{"compound": "(30-34)[1-210] STGB in hcp Hf", "method": "DFT (PBEsol)", "remark": "the same calculation in r2SCAN missed its lab check", "GBE (grain boundary energy) [J/m²]": 0.734}